{"compound": "Ba-Ca-Mg compound BaCa2Mg", "space_group": "P4/mmm", "system": "(1 1 0) slab, 5.5 Å film", "method": "MS-PBEl", "DOS near EF (about ±0.2 eV) [states/eV per atom]": 1.308}
{"compound": "Ta-Mo-Fe compound Ta2MoFe", "space_group": "Fm-3m", "system": "(1 1 0) slab, 4.4 Å film", "method": "r²SCAN", "DOS near EF (about ±0.2 eV) [states/eV per atom]": 0.952}